In3Bi3S8 (space group R-3m), zinc incorporated on the indium sublattice (Zn_In) (6-fold site), 1/6 substitution | DFT-PBEsol | energy of substitution -0.12 eV
ZnTe (space group F-43m), W substituting for Zn, 1 in 16 | DFT (r2SCAN) | energy of substitution 4.80 eV
La2PdO2 (space group I4/mmm), (100) surface plane, t_film = 3.9 Å | HISS | VBM depth below vacuum 3.65 eV
BaIrIn2 (space group R3m), Zn substituting for In (site 2 of 2), 1 in 16 | DFT (r2SCAN) | a-axis length 4.684 angstrom | c-axis lattice parameter 17.86 angstrom | average distance from the dopant site to its 6 nearest neighbors 2.773 angstrom | relative change in mean atomic volume -0.909 %
Sr2Ag2In (space group C2/c), (100) surface plane, t_film = 20.5 Å | r2SCAN+D4 | work function φ 2.40 eV
β-TaNO, (100) surface plane, t_film = 14.7 Å | hybrid DFT (HSE06) | electron affinity (EA) 4.87 eV
Sc2Pd2Ge3 (space group Cmcm), (110) surface, 7.8 Å film | DFT-PBEsol | surface energy σ 1.48 J m⁻²
Ir2Rh3 (space group P-1), neutral vacant rhodium site (Va_Rh) (site 1 of 3), cell size N_atoms = 30 | DFT (r2SCAN) | mean radial shift ⟨Δr⟩ of the defect's first neighbours (negative if inward) -0.030 angstrom | maximum displacement of a host atom from its unrelaxed position 0.054 angstrom
Y6Al2C (space group Fm-3m), (111) surface, 22.1 Å film | DFT (LDA) | work function φ 3.79 eV
Mo4C3 (space group R3m), neutral vacant molybdenum site (Va_Mo) (site 3 of 4), in the molybdenum-rich limit, using a cell of 28 atoms | hybrid DFT (HSE06) (remark: doubtful: it includes the strain energy of another functional's geometry) | formation enthalpy 2.70 eV
In6GaAlN8 (space group Cm), neutral In vacancy (site 2 of 6), 32-atom cell, from the pure elements | DFT (LDA) (remark: doubtful: it includes the strain energy of another functional's geometry) | formation enthalpy 6.52 eV
CoCr2Te4 (space group C2/m), (001) surface, 11.6 Å film | DFT-PBEsol | computed E_gap 0.00 eV